DFT results

Zr2Pd2InSb [I-42d, no. 122] was studied in r²SCAN, where its bulk over shear modulus equals 2.18, its longitudinal sound speed equals 4.98 km/s, its transverse sound speed equals 2.66 km/s, its mean sound speed equals 2.97 km/s, its Debye temperature equals 318 K and its minimum lattice thermal conductivity equals 0.74 W/(m K). Within r²SCAN, Cs5PuO6 [C2/m] is found to have a bulk over shear modulus of 2.09, a longitudinal sound speed of 3.05 km/s, a transverse sound speed of 1.65 km/s, a mean sound speed of 1.84 km/s, a Debye temperature of 191 K and a minimum lattice thermal conductivity of 0.43 W/(m K). Within r²SCAN+rVV10, ZrGeSe3S [Cmc2_1, no. 36] is found to have a bulk over shear modulus of 1.48, a longitudinal sound speed of 3.46 km/s, a transverse sound speed of 2.07 km/s, a mean sound speed of 2.29 km/s, a Debye temperature of 236 K and a minimum lattice thermal conductivity of 0.51 W/(m K). Within r²SCAN, La3Ag2In2 [C2/m, no. 12] (remark: metallic, and in good metals electrons carry most of the heat) is found to have a bulk over shear modulus of 2.49, a longitudinal sound speed of 3.39 km/s, a transverse sound speed of 1.73 km/s, a mean sound speed of 1.94 km/s, a Debye temperature of 187 K and a minimum lattice thermal conductivity of 0.40 W/(m K). Within r²SCAN, La3AuIn3Ge2 [P-62m, no. 189] (remark: metallic, and in good metals electrons carry most of the heat) is found to have a bulk over shear modulus of 2.36, a longitudinal sound speed of 3.65 km/s, a transverse sound speed of 1.90 km/s, a mean sound speed of 2.13 km/s, a Debye temperature of 215 K and a minimum lattice thermal conductivity of 0.48 W/(m K). Bi4F15 [R-3c, no. 167] was studied in r²SCAN (remark: metallic, and in good metals electrons carry most of the heat), where its bulk over shear modulus equals 2.29, its longitudinal sound speed equals 3.68 km/s, its transverse sound speed equals 1.93 km/s, its mean sound speed equals 2.16 km/s, its Debye temperature equals 258 K and its minimum lattice thermal conductivity equals 0.67 W/(m K). Within r²SCAN, AgBiPtS3 [P212121] is found to have a bulk over shear modulus of 2.63, a longitudinal sound speed of 2.92 km/s, a transverse sound speed of 1.46 km/s, a mean sound speed of 1.64 km/s, a Debye temperature of 175 K and a minimum lattice thermal conductivity of 0.42 W/(m K). PbCeV2O8 [I-4m2, no. 119] was studied in r²SCAN, where its bulk over shear modulus equals 3.28, its longitudinal sound speed equals 5.36 km/s, its transverse sound speed equals 2.50 km/s, its mean sound speed equals 2.81 km/s, its Debye temperature equals 343 K and its minimum lattice thermal conductivity equals 0.97 W/(m K).